Computed values

## polar o-phase (Pca21) Hf0.25Zr0.75O2 containing uncompensated O vacancies at a site concentration of 4.69%, stress-free, single Zr24Hf8O61 special quasirandom structure, collective polarization reversal through the Pbcm intermediate with oxygen crossing the cation planes
r²SCAN+rVV10 results
VTS per cation: 32.29 Å^3
calculated E_gap (at the transition state): 1.89 eV

## AlN in the flat-layer P6_3/mmc-type hexagonal structure (planarity imposed), 33.3% of cation sites occupied by Sc, film constrained in plane to the (0001) net of the wurtzite phase, equibiaxial strain +3%, alloy modeled by one Al32Sc16N48 SQS
r²SCAN+rVV10 results
average volume per cation: 21.29 Å^3
c-to-a ratio: 1.297
σin-plane, mean (+ tensile, − compressive): -8.9 GPa

## zincblende Al0.75Sc0.25N with 18.8% Si and 6.25% charge-compensating vacancies on the cation sublattice, fully relaxed, single Al24Sc12Si9N48 SQS
r²SCAN+rVV10 results
average volume per cation: 21.76 Å^3

## Hf0.5Zr0.5O2:Ga (6.25 cat%) in the monoclinic P21/c phase with compensating V_O on 1.56% of sites, film constrained in plane to the (111) net of the polar phase, biaxially strained by +3%, own lowest-energy orientation, alloy modeled by one Hf15Zr15Ga2O63 SQS
r²SCAN+rVV10 results
average volume per cation: 33.81 Å^3
σin-plane, mean (+ tensile, − compressive): 0.2 GPa

## zinc blende GaN with Hf on 6.25% of the cation sites and compensating vacancies on 2.08% of the cation sites, stress-free, one quasi-random Ga44Hf3N48 cell
r²SCAN+rVV10 results
average volume per cation: 23.07 Å^3

## polar orthorhombic (Pca21) ZrO2 with Ce on 6.25% of the cation sites, (111) epitaxial film, biaxial strain of -2%, alloy modelled by one Zr30Ce2O64 SQS, spatially uniform switching via a tetragonal structure
r²SCAN+rVV10 results
VTS per cation: 33.92 Å^3
calculated E_gap (at the transition state): 2.61 eV

## zinc blende AlN with Si on 12.5% of the cation sites and compensating vacancies on 4.17% of the cation sites, stress-free, one quasi-random Al40Si6N48 cell
r²SCAN+rVV10 results
average volume per cation: 20.45 Å^3

## polar orthorhombic (Pca21) Hf0.5Zr0.5O2 with Ti on 6.25% of the cation sites, +3% biaxially strained (111) film, disorder represented by a single Hf15Zr15Ti2O64 SQS, concerted polarization flip, polar and spacer layers exchanging roles
r²SCAN+rVV10 results
remark: another path to the same state is lower
VTS per cation: 35.61 Å^3
calculated E_gap (at the transition state): 3.79 eV

## polar orthorhombic (Pca21) ZrO2 with Ti on 12.5% of the cation sites, (111)-oriented film at 0% biaxial strain, single Zr28Ti4O64 special quasirandom structure
r²SCAN+rVV10 results
average volume per cation: 33.33 Å^3
mean polar displacement of the anions from their fluorite sites: 0.268 Å
σin-plane, mean (+ tensile, − compressive): -0.3 GPa

## polar orthorhombic (Pca21) HfO2, (111) film at -2% biaxial strain
r²SCAN+rVV10 results
average volume per cation: 32.32 Å^3
mean polar displacement of the anions from their fluorite sites: 0.299 Å
σin-plane, mean (+ tensile, − compressive): -9.1 GPa

## polar Pca2₁ ZrO2 containing Ba on 3.12% of cation sites together with compensating O-site vacancies on 1.56% of O sites, -2% biaxially strained (111) film, disorder represented by a single Zr31BaO63 SQS, concerted polarization flip, polar and spacer layers exchanging roles
r²SCAN+rVV10 results
VTS per cation: 34.00 Å^3
calculated E_gap (at the transition state): 4.20 eV

## AlN in the flat-layer P6_3/mmc-type hexagonal structure (planarity imposed), 8.33% of cation sites occupied by La, film constrained in plane to the (0001) net of the wurtzite phase, equibiaxial strain +2%, alloy modeled by one Al44La4N48 SQS
r²SCAN+rVV10 results
average volume per cation: 20.77 Å^3
c-to-a ratio: 1.406
σin-plane, mean (+ tensile, − compressive): -15.2 GPa

## wurtzite GaN doped with 8.33% Sc on the cation sites, (0001) film with εxx = εyy = +2% in the film plane, one Ga44Sc4N48 SQS supercell, all dipoles reversed together via the layered hexagonal structure
r²SCAN+rVV10 results
VTS per cation: 22.30 Å^3
c/a ratio at the saddle point: 1.474
calculated E_gap (at the transition state): 2.15 eV

## polar Pca2₁ HfO2 containing Sc on 6.25% of cation sites together with compensating O-site vacancies on 1.56% of O sites, (001)-oriented film at -3% biaxial strain, single Hf30Sc2O63 special quasirandom structure
r²SCAN+rVV10 results
average volume per cation: 31.82 Å^3
mean polar displacement of the anions from their fluorite sites: 0.292 Å
σin-plane, mean (+ tensile, − compressive): -15.8 GPa

## calcium- and hafnium-codoped wurtzite AlN, with 8.33% and 8.33% of cation sites occupied, respectively, (0001)-oriented film at +1% biaxial strain, single Al40Ca4Hf4N48 special quasirandom structure
r²SCAN+rVV10 results
average volume per cation: 22.66 Å^3
c-to-a ratio: 1.546
mean u parameter: 0.3903
σin-plane, mean (+ tensile, − compressive): 3.6 GPa

## polar Pca2₁ HfO2 containing Mg on 6.25% of cation sites together with compensating O-site vacancies on 3.12% of O sites, no applied stress, Hf30Mg2O62 quasirandom supercell (one configuration), homogeneous reversal via polar-spacer layer interchange
r²SCAN+rVV10 results
remark: another path to the same state is lower
VTS per cation: 35.32 Å^3
calculated E_gap (at the transition state): 4.15 eV

## polar Pca2₁ HfO2 containing Be on 3.12% of cation sites together with compensating O-site vacancies on 1.56% of O sites, no applied stress, Hf31BeO63 quasirandom supercell (one configuration), homogeneous reversal via polar-spacer layer interchange
r²SCAN+rVV10 results
remark: another path to the same state is lower
VTS per cation: 35.35 Å^3
calculated E_gap (at the transition state): 4.60 eV

## polar Pca2₁ HfO2 containing Y on 6.25% of cation sites together with compensating O-site vacancies on 1.56% of O sites, (111)-oriented film at +1% biaxial strain, single Hf30Y2O63 special quasirandom structure
r²SCAN+rVV10 results
average volume per cation: 33.88 Å^3
mean polar displacement of the anions from their fluorite sites: 0.263 Å
σin-plane, mean (+ tensile, − compressive): 3.8 GPa

## polar orthorhombic (Pca21) Hf0.5Zr0.5O2 with Sc on 6.25% of the cation sites and W on 3.12% of the cation sites, stress-free, one quasi-random Zr15Hf14Sc2WO64 cell
r²SCAN+rVV10 results
average volume per cation: 33.37 Å^3
mean polar displacement of the anions from their fluorite sites: 0.284 Å

## polar orthorhombic (Pca21) HfO2 with Mg on 3.12% of the cation sites and compensating vacancies on 1.56% of the O sites, clamped to the polar phase's (111) plane at -3% biaxial strain, in its own lowest orientation, one quasi-random Hf31MgO63 cell
r²SCAN+rVV10 results
average volume per cation: 32.01 Å^3
σin-plane, mean (+ tensile, − compressive): -13.0 GPa

## polar orthorhombic (space group No. 29) ZrO2 co-substituted with Y (3.12% of cation sites) and Ga (3.12% of cation sites) plus compensating O-site vacancies (1.56% of O sites), no applied stress, Zr30YGaO63 quasirandom supercell (one configuration), homogeneous reversal via polar-spacer layer interchange
r²SCAN+rVV10 results
VTS per cation: 34.05 Å^3
calculated E_gap (at the transition state): 4.15 eV

## wurtzite Al0.67Sc0.33N with Ga on 16.7% of the cation sites, (0001) film at 0% biaxial strain, one quasi-random Al24Sc16Ga8N48 cell, uniform polarization reversal through the layered hexagonal structure
r²SCAN+rVV10 results
VTS per cation: 21.17 Å^3
c/a ratio at the saddle point: 1.398
calculated E_gap (at the transition state): 1.94 eV

## wurtzite AlN doped with 33.3% Lu on the cation sites, (0001) film with εxx = εyy = +2% in the film plane, one Al32Lu16N48 SQS supercell, all dipoles reversed together via the layered hexagonal structure
r²SCAN+rVV10 results
VTS per cation: 22.63 Å^3
c/a ratio at the saddle point: 1.356
calculated E_gap (at the transition state): 1.77 eV

## polar orthorhombic (Pca21) Hf0.5Zr0.5O2 with Ga on 3.12% of the cation sites, Sc on 3.12% of the cation sites and compensating vacancies on 1.56% of the O sites, stress-free, one quasi-random Hf15Zr15GaScO63 cell, lowest unconstrained path found for polarization reversal in 32 formula units
r²SCAN+rVV10 results
VTS per cation: 33.49 Å^3
calculated E_gap (at the transition state): 4.21 eV